First-principles data

compound; method; remark; surface migration energy by the hopping mechanism, easiest direction [eV]
Pt adatom on bare RuAl(110); r2SCAN+rVV10; "this method missed its lab check on barriers; the program warned about an electronic state; the slab's magnetism may be an artefact"; 0.612